Computed values

According to PBEsol, Ga3BP4 in P-4m2 has a lowest ω_opt(Γ) (< 0 if imaginary) of 86.09 cm^-1.

According to PBEsol, Mg2CdZn3O6 in P3m1 (-1.6% biaxial strain in the (10-10) plane) has a lowest ω_opt(Γ) (< 0 if imaginary) of 64.30 cm^-1, an average ε∞ of 4.768 and a long-wavelength refractive index n∞ averaged over polarisation directions of 2.184.